{"formula": "CdCl8Li2Na4", "sg": "#139", "xc": "GGA-PBE", "E_f [eV per atom]": -1.69}
{"formula": "InSb", "sg": "#156", "case": "Al(In) defect, 1 out of 18", "xc": "GGA-PBE", "ΔE_sub [eV]": -0.02}
{"formula": "HfSi2Ti", "sg": "#26", "xc": "DFT-LDA", "remark": "doubtful: the average over energy may be far from the value at the Fermi level itself, and can even change the other way", "density of states within about 0.4 eV of the Fermi energy [states/eV per atom]": 0.376}
{"formula": "NiAl", "case": "(110) film, about 12 Å thick, with Pt for the outermost Al", "xc": "GGA-PBEsol", "density of states within about 0.2 eV of the Fermi energy [states/eV per atom]": 0.614}